First-principles data

| Formula | Theory | Remark | Harmonic Gibbs free energy of adsorption at 10 Pa and 200 °C [eV] | Harmonic Gibbs free energy of adsorption at 10 Pa and 300 °C [eV] | Harmonic Gibbs free energy of adsorption at 10 Pa and 400 °C [eV] |
|---|---|---|---|---|---|
| MoOCl2/Mo(321) adsorption system | RPBE//rev-vdW-DF2 | the same calculation in rev-vdW-DF2 missed its lab check on binding energies; some starts fell apart, so it may be short-lived | -2.92 | -2.62 | -2.32 |